crystal  space group  system  theory  remark  result
CHCCHCHCHC* dissociation to CHCHCHC* and CHC* on the mixed Ni/Si termination of NiSi(010) (b < a < c setting)  -  -  RPBE//rev-vdW-DF2  not checked against measurements; the surface itself rearranges  Δ_rE for separately adsorbed species 0.62 eV
gaseous CoS  -  name: cobalt monosulfide  binary-encounter-Bethe (BEB) theory on G0W0 levels//ωB97X-D3(BJ)  not checked against measurements  peak electron-impact total ionization cross section (TICS) 8.23 Å²; electron ionization (EI) cross-section peak energy 76 eV
cubic diamond (C)  -  defect pair of a substitutional beryllium dopant and a substitutional magnesium dopant, charge -1, spin 1/2, about Cs symmetry, nucleus: C with 4 C at 1.49 to 1.55 Å, 1.49 Å from the atom with the most spin  PBEsol on HSE06 geometries  -  A_iso(¹³C) -11.2 MHz; dipolar part of the ¹³C hyperfine interaction, (A∥ − A_iso)/2 1.02 MHz; spin-up minus spin-down electron count in the atom's Voronoi cell 0.002 electrons
HfO2/SiO2 bilayer on (110) silicon  -  Hf atom (bonded to 5 O at 1.97 to 2.22 Å; 2.3 Å from the defect's centre; 1.4 Å into the amorphous HfO2 from the SiO2/HfO2 interface nearest the channel's upper face) at an O vacancy (charge 0; 0.6 Å into the amorphous SiO2 from the SiO2/HfO2 interface nearest the channel's upper face) in a stack  DFT-HSE06  one small model of the interface  ground-state IAO charge of Hf 1.43 e
Si  Fd-3m  Tl on Si's site at the 90° Shockley partial, Burgers vector 1/6⟨112⟩, line along ⟨110⟩, glide plane (111), core structure: glide set, with the single-period reconstruction, one defect per 15.4 Å of line  HSE06 on r2SCAN geometries  the same calculation in r2SCAN missed its lab check  defect–dislocation interaction energy at defect charge q = -1, with attraction counted as positive 0.76 eV; defect–dislocation interaction energy at defect charge q = +1, with attraction counted as positive 1.08 eV; defect–dislocation interaction energy at defect charge q = 0, with attraction counted as positive 0.80 eV
OH-terminated α-Al2O3(0001) with terminal and bridging OH densities of 5.1 and 5.1 nm⁻², respectively  -  Cl atom (bonded to Hf; accepting an H bond from O; one of 2 alike) of intact adsorbed HfCl4, surface coverage 0.73 nm⁻²  HSE06 ΔSCF on r2SCAN+rVV10 geometries  not checked against measurements; a bond of the surface opens  ΔBE(Cl 2p3/2) vs. Cl bonded to Hf in HfCl4(g) -1.26 eV
amorphous-phase Ga2O3  -  Ga atom (with a share of the trapped electrons; neighbours O at 1.88, 1.97, 1.97 and 2.19 Å; nearest metal Ga at 2.41 Å; 3.28 Å from the defect) at interstitial H (charge -1; as a hydroxyl; nearest metals Ga at 2.4 Å, Ga at 2.5 Å, Ga at 2.7 Å, Ga at 3.3 Å and Ga at 3.3 Å)  LAK ΔSCF on r2SCAN geometries  not checked against measurements; a learned potential made the glass; metals trap two of the electrons; includes a lasting rearrangement of the glass; without the cell's charged background, about 0.2 eV higher per unit of positive charge  Ga 2p XPS binding energy shift vs. the mean over Ga atoms in the defect-free film -0.91 eV
reaction Cu(hfac)(cod)* → Cu(cyclo[CCH2CH2CHCHCH2CH2CH])(hfac)* + H* on Al-terminated θ-CuAl2(001)  -  cod: 1,5-cyclooctadiene, hfac: hexafluoroacetylacetonate  r2SCAN+rVV10//rev-vdW-DF2  this method puts whole depositions too far uphill; a bond is so stretched that an adsorbate may be little more than its pieces; the surface itself rearranges  Δ_rE for separately adsorbed species -0.41 eV
lone Mn ad-atom on Au(100)  -  -  transition-state theory on RPBE with r2SCAN+rVV10's prefactor  the same calculation in r2SCAN+rVV10 missed its lab check on barriers  jump rate per path along the easiest diffusion direction at 25 °C 1.7 s⁻¹; jump rate per path along the easiest diffusion direction at 100 °C 520 s⁻¹; jump rate per path along the easiest diffusion direction at 250 °C 360000 s⁻¹; jump rate per path along the easiest diffusion direction at 400 °C 1.4e+07 s⁻¹
amorphous In-Ga oxide (In:Ga = 1:5)  -  O atom (bonded to 2 In and 1 Ga; 2.61 Å from the defect) at an O vacancy holding one H (charge -1; as H on metal; the missing O was bonded to 1 In and 2 Ga; nearest metals Ga at 1.6 Å, In at 1.7 Å, Ga at 2.2 Å, Ga at 3.3 Å and In at 3.4 Å)  HSE06 on r2SCAN geometries  such values missed their lab check; a learned potential made the glass; metals trap two of the electrons, and in HSE06 such forms are almost never as stable as charge +1; includes a lasting rearrangement of the glass  C_Q (e²qQ/h) of ¹⁷O 4.83 MHz
CH3CH(CH3)OH* dissociation to CH3C(CH3)OH* and H* on the PhEt-covered Mo(110) surface (1.7 PhEt/nm²)  -  1.75 nm² cell, PhEt: ethylbenzene  RPBE//rev-vdW-DF2  the search may have missed a lower arrangement of the layer; any barrier to entering the layer is left out  E_a,app (from the gas-phase reactant) 1.55 eV
luzonite Ga0.75Al0.25As  P-43m  carbon-for-aluminum substitution, ordered phase of the alloy  r2SCAN with HSE06 band edges  a charge may not be stable; this method missed its lab check on levels  ZPL energy for hole capture by the 0 charge state 1.15 eV; structural relaxation energy after a defect of charge 0 captures a hole 0.14 eV; avg. phonon energy (h⁺ capture at q = 0) 23 meV; lower-bound Huang-Rhys factor for capture of a hole by the defect with charge 0 5.8; classical energy barrier for hole capture by multiphonon emission at charge 0 1.91 eV; FWHM at room temperature of the luminescence from hole capture by a centre of charge 0 0.20 eV
CH3N(CH3)CHCH2/NiAl(100) (Al-terminated)  -  -  rev-vdW-DF2  this method missed its lab check  adsorption energy E_ads (negative = bound) -2.42 eV; reaction energy to form it from the gases CH4, NH3 and H2 1.99 eV
W2C  P-31m  vacancy-assisted indium migration, W-site substitutional–vacancy pair, vacancy also on the W site  RPBE on r2SCAN geometries  not checked against measurements; the host rearranges differently round the pair and the lone vacancy  impurity–vacancy binding energy (positive if attractive) 0.89 eV
Si4O5N2/Si(001) stack  -  Si atom (bonded to 1 H at 1.67 Å and 4 Si at 2.34 to 2.47 Å; bonded to the added H; 6.5 Å into the Si from the interface) at interstitial H (charge -1; 7.4 Å into the Si from the interface) in a stack  HSE06 ΔSCF  atoms' shifts narrowly missed their lab check; one small model of the interface; the frozen core made Si's shifts 12% too large in test molecules  Si 2p core-level shift (CLS) referenced to the same atom in the defect-free cell -0.47 eV
first transition state in the aqueous cleavage of the Ge-O bond of Ge(GeH3)2(OH)-OGeH3 (a cluster model of germanium's native oxide) by acid hydrolysis with H3O⁺  -  3 further explicit waters, etchant at 1 mol/L, associative path; at this point: Ge-O forms  ωB97M-V/SMD//B3LYP-D4  -  Ge–O(leaving group) Wiberg bond index 0.59; IAO partial charge of the central Ge 0.88 e; intrinsic atomic orbital (IAO) charge of the departing oxygen -0.76 e; Wiberg bond index of the forming Ge–O bond 0.05
ordered ZnSe0.25S0.75  P-43m  titanium interstitial, ordered phase of the alloy  r2SCAN with HSE06 band edges  a lower state may be missing; less sure for a partly filled d or f shell; an unsure finite-size correction; a charge may not be stable; the host's gap may be too narrow  (4+/3+) thermodynamic transition level above the valence band edge 0.30 eV; (4+/3+) thermodynamic transition level below the conduction band edge 2.73 eV; (3+/2+) thermodynamic transition level above the valence band edge 0.42 eV; (3+/2+) thermodynamic transition level below the conduction band edge 2.61 eV
Cu(100), with half a layer of Cl in fourfold hollows (c(2×2))  -  recoil ejection of CuCl from the surface, kick along the outward normal to the group CuCl as a whole with ligands that it shared with its neighbours, which has 8 Cu-Cu, 1 Cu-Cl and 3 Cl-Cu bonds to the surface and whose Cu lies 1.66 Å below the highest atom, 1.01 nm² cell at 0 K, one trajectory after a recoil of 6.222 eV  r2SCAN molecular dynamics  -  max. displacement in the slab as the CuCl group gets clear 3.40 Å
uncovered (111) face of iridium  -  band of the rock of CH3 bonded to C (mixed with the bend of CH bonded to two C and Ru; 2 modes per cell) at the reacting site after the step Ru(EtCp)2 → C14H17Ru* + H* (Ru(EtCp)2 dissociates at a C-H bond of an ethyl's CH3), computational cell 1.0 nm² in area  r2SCAN+rVV10  the product may have lower forms  assigned motion's contribution to the vibrational band 34 %
amorphous In-Ga-Zn oxide (In:Ga:Zn = 1:3:6)  -  O atom (neighbours Ga at 1.87 Å (which has 4 O), Ga at 1.94 Å (4 O), Zn at 2.02 Å (4 O), In at 2.28 Å (6 O)), defect-free, quenched sample 6, 1 eV broadening, energy scale calibrated to ZnO's measured peak  r2SCAN with a full core hole  such values missed their lab check; a learned potential made the glass  leading-edge position of the O K-edge XAS at σ_abs = 0.25 Mb 532.84 eV; intensity-weighted mean energy of the O K-edge absorption (528–548 eV) 538.76 eV; 1st peak energy in O K-XANES (of 2 peaks) 534.5 eV; O K-edge XAS peak position (peak 2 of 2) 538.0 eV
β-Si3N4(0001) with 6.0 NH2/nm² and 6.0 NH/nm²  -  band of the wag of NH2 bonded to Hf and Si (one mode per cell) at the reacting site before the step N-Hf(NH2)(NEtMe)2* + NH3 → N-Hf(NH2)2(NEtMe)* + HNEtMe (earlier: Hf(NEtMe)4 binds at N-H and loses NEtMe as HNEtMe, then NH3 replaces the grafted group's NEtMe with NH2, releasing HNEtMe), computational cell 1.5 nm² in area  r2SCAN+rVV10  such values missed their lab check in r2SCAN+rVV10  harmonic wavenumber 817 1/cm
gaseous PtCl2(tmeda)  -  name: dichloro(tetramethylethylenediamine)platinum  G0W0@ωB97X-D3(BJ)//ωB97X-D3(BJ)  not checked against measurements  electron binding energy of occupied level 13, numbered downward from the highest with degenerate levels taken together 14.5 eV; electron binding energy of occupied level 14, numbered downward from the highest with degenerate levels taken together 15.0 eV; electron binding energy of occupied level 15, numbered downward from the highest with degenerate levels taken together 15.3 eV; electron binding energy of occupied level 16, numbered downward from the highest with degenerate levels taken together 16.2 eV; electron binding energy of occupied level 17, numbered downward from the highest with degenerate levels taken together 16.7 eV; electron binding energy of occupied level 18, numbered downward from the highest with degenerate levels taken together 17.3 eV
α-cristobalite SiO2(101) with 4.9 single silanols per nm²  -  band of the O-H stretch of weakly hydrogen-bonded OH bonded to Mo and Si (one mode per cell) at the reacting site after the step O-MoOCl3* + H → O-MoOCl2* + HCl (earlier: MoOCl4 binds at O-H and loses Cl as HCl), 1.6 nm² cell  rev-vdW-DF2  the product may have lower forms  mean length of the bonds involved in the stretch 0.986 Å
Sn-doped InP (F-43m, 6.25% of P sites substituted, 1.2×10²¹ cm⁻³)  -  periodic doping, neutral charge state, lattice vectors held at pristine r2SCAN+rVV10 values, SOC off  HSE06 on r2SCAN geometries  not checked against measurements; its carriers are neither clearly free nor bound; the valence band edge is ill-defined  theoretical average energy of the Sn p in-gap band measured from the valence-band maximum 0.09 eV; theoretical lower edge of the Sn p gap level relative to the VBM 0.04 eV; theoretical top of the Sn p level in the gap, above the valence band edge 0.18 eV; occupation of the in-gap Sn p state 78 %; share on Sn of the Sn p level in the gap 25 %
zero-bias junction of w-Al0.75Y0.25N(0001) with Ta-terminated TaC(111) on both sides  -  thickness 8 cation layers, zigzag-chain ordering of the minority cation, B1-TaC strained to the film's in-plane lattice, single domain, abrupt interfaces, P pointing from the first layer to the last  r2SCAN+rVV10  not checked against measurements; the electrode is strained by up to 6.2%  PDOS of cation plane 7 at the Fermi level 0.013 per eV per cation; PDOS of cation plane 8 at the Fermi level 0.076 per eV per cation
SiHCl2 adsorbed on Ru/Si-terminated CsCl-type RuSi(110) precovered with 2.1 tmm per nm²  -  0.97 nm² cell, tmm: trimethylenemethane  rev-vdW-DF2  -  net Bader charge of the adsorbate -0.16 e; work function change upon adsorption, ΔΦ 0.34 eV; highest harmonic wavenumber of the adsorbate 2114 1/cm
O interstitial (O_i) near the interface, m-HfO2(001) on a-SiO2  -  0.3 Å into the monoclinic HfO2 from interface 2, bonded to 2 O at charge +2, bonded to 2 Hf + 1 Si at charge -2, Fermi level at the VBM of monoclinic HfO2, against O2 molecules  DFT-HSE06  one site in one model; the defect moves or rebonds away from this site; its depth differs with its charge; not checked against measurements  E^f (q = +1) -0.97 eV
SnSSe/ZrSe2 heterobilayer (SnSSe on top, ordered S-Sn-Se from the bottom) at the midpoint between the AbC AbC and AbC BcA stackings  -  stacking listed bottom to top, anions in uppercase, layers strained to a common in-plane lattice constant  HSE06-D3(BJ) on r2SCAN+rVV10 geometries  not checked against measurements  potential step (top vacuum minus bottom vacuum) 289.5 mV
monoclinic HfO2  P21/c  Sc on Hf's site next to interstitial H, charge +1, spin 1/2, about C1 symmetry, nucleus: Sc with 7 O at 2.10 to 2.27 Å and 1 H at 2.27 Å, part of the defect, 2.27 Å from the atom with the most spin  DFT-HSE06  transition-metal guests' couplings missed their lab check  ⁴⁵Sc HFC principal component A_ii (smallest by absolute value) -9.52 MHz; principal ⁴⁵Sc hyperfine coupling constant (second largest in magnitude) -9.97 MHz; eigenvalue of the hyperfine matrix A(⁴⁵Sc) with the largest absolute value -10.7 MHz; core-polarisation contribution to A_iso(⁴⁵Sc) 1.41 MHz
amorphous Ga-Zn oxide (Ga:Zn = 2:1)  -  Ga atom (bonded to 4 O at 1.80 to 1.93 Å), defect-free, quenched sample 7  HSE06 on r2SCAN geometries  such values missed their lab check; a learned potential made the glass  ⁷¹Ga quadrupolar coupling constant C_Q -18.3 MHz
near-interface Ge2O≡Ge• center with added H in GeO2/Ge(001)  -  distance from interface 1 into the Ge: 0.8 Å  DFT-r2SCAN  one site in one model; shallow levels aren't counted; a lower structure may be missing  most stable charge state over the full Ge bandgap 0.00 e
step MoI4* + Si* → MoI3* + SiI* on Si-terminated Mo3Si(110) at a pre-existing Si coverage of 17.7 per nm²  -  slab area 1.35 × 10⁻¹⁴ cm² per cell  r2SCAN+rVV10//rev-vdW-DF2  this method puts whole depositions too far uphill; the surface itself rearranges; the search may have missed a lower arrangement of the layer  Δ_rE for separately adsorbed species -1.60 eV